Calculations on P-6m2 LiPd(10-11) on Im-3m W(110) with r2SCAN+rVV10 yield an ideal work of separation of 3.43 J/m2, a shortest distance across the interface of 2.60 angstrom and a junction contact potential of -1.24 eV. Calculations on the ZnO/Cd0.0625Zn0.9375O heterojunction grown on GaN(10−10) with HSE06 with spin–orbit coupling (remark: this method failed a lab check: barrier for holes) yield a VBM of ZnO relative to Cd0.0625Zn0.9375O of -0.0350 eV. Calculations on the In0.0625Ga0.9375As/In0.375Ga0.625As heterojunction grown on GaAs(001) with HSE06 with spin–orbit coupling yield a CBM of In0.375Ga0.625As relative to In0.0625Ga0.9375As of -0.248 eV, a VBM of In0.0625Ga0.9375As relative to In0.375Ga0.625As of -0.121 eV, a calculated bandgap of In0.0625Ga0.9375As of 1.19 eV and a calculated bandgap of In0.375Ga0.625As of 0.823 eV. Calculations on a TiN (001)/corundum-structured Al2O3 (11−20) stack with r2SCAN+rVV10 yield an equilibrium interfacial distance d0 of 2.06 angstrom.